DFT results

1. calcium tungsten boride (CaW2B6) (Immm, #71), point defect V_B (q = 0) (3-fold site), 27-site supercell, all Δμ = 0 relative to the elemental phases: r2SCAN+rVV10 (remark: doubtful: it includes the strain energy of another functional's geometry) E_form 2.75 eV
2. Mg-Au-Ag compound Mg3AuAg2 (P-3m1, #164), point defect Ag_Au (q = 0), 36-site supercell, all Δμ = 0 relative to the elemental phases: r2SCAN+SOC (remark: doubtful: it includes the strain energy of another functional's geometry) E_form 0.92 eV
3. cobalt gold selenide (Co2AuSe4) (I41/amd, #141), point defect B_i (q = 0), 28-site supercell, all Δμ = 0 relative to the elemental phases: PET-OMat-S (machine-learned potential) E_form 1.37 eV
4. Ga3NAs2 (C2221, #20), point defect V_Ga (q = 0) (next to 1 N), 24-site supercell, all Δμ = 0 relative to the elemental phases: HSE06 (remark: doubtful: it includes the strain energy of another functional's geometry) E_form 2.91 eV
5. Cu-Sn-Bi compound CuSnBi (F-43m, #216), point defect V_Cu (q = 0), 24-site supercell, all Δμ = 0 relative to the elemental phases: PBEsol+SOC (remark: doubtful: it includes the strain energy of another functional's geometry) E_form -0.13 eV
6. Mo-Ru-Co compound Mo2Ru3Co3 (P-6m2, #187), point defect V_Co (q = 0), 24-site supercell, all Δμ = 0 relative to the elemental phases: SevenNet-0 (machine-learned potential) E_form 1.98 eV
7. Sb4SeTe5 (Imm2), neutral Sb vacancy (site 2 of 4), 30-atom cell, from the pure elements: r2SCAN (remark: doubtful: the cells may differ in a second way, such as a distortion that only some of them made, so their differences needn't come from the stated change) E_form -0.91 eV
8. Ba4NiO6 (R-3c), neutral Li interstitial, 44-atom cell, from the pure elements: GAM (remark: doubtful: it includes the strain energy of another functional's geometry) E_form -0.23 eV
9. ordered Ga0.25Al0.75P0.75Sb0.25 (P3m1, #156), point defect V_Ga (q = 0), 32-site supercell, all Δμ = 0 relative to the elemental phases: PBEsol (remark: doubtful) E_form 3.22 eV
10. Au-Cu-Sn compound AuCuSn3 (P-1, #2), point defect V_Sn (q = 0) (5-fold site), 30-site supercell, all Δμ = 0 relative to the elemental phases: HSE06 (remark: doubtful: it includes the strain energy of another functional's geometry) E_form 0.24 eV
11. Ni-Ag compound Ni7Ag2 (P-31m, #162), point defect V_Ni (q = 0) (next to 6 Ag and 6 Ni), Ni-rich case, periodic cell with 27 atoms: HSE06 (remark: doubtful: it includes the strain energy of another functional's geometry) E_form 0.28 eV
12. CdSb6S8I4 (P-1, #2), point defect Cd_I (q = 0) (3-fold site), 38-site supercell, all Δμ = 0 relative to the elemental phases: r2SCAN E_form 2.25 eV
13. Y8C4Bi (C2/m, #12), point defect V_C (q = 0) (site 2 of 2), 26-site supercell, all Δμ = 0 relative to the elemental phases: PBEsol E_form 1.26 eV
14. ordered Mg0.25Zn0.75Se0.75Te0.25 (P3m1, #156), point defect Te_Se (q = 0) (next to 1 Mg and 3 Zn), 32-site supercell, all Δμ = 0 relative to the elemental phases: r2SCAN+SOC (remark: doubtful: it includes the strain energy of another functional's geometry) E_form 0.59 eV
15. Ca-Pt-Au compound CaPt4Au8 (C2/m, #12), point defect Au_Pt (q = 0), 26-site supercell, all Δμ = 0 relative to the elemental phases: PBEsol E_form 0.09 eV
16. Cr-Fe-Ni compound CrFeNi6 (P4/mmm, #123), point defect Ni_Fe (q = 0), 32-site supercell, all Δμ = 0 relative to the elemental phases: PBEsol E_form 0.33 eV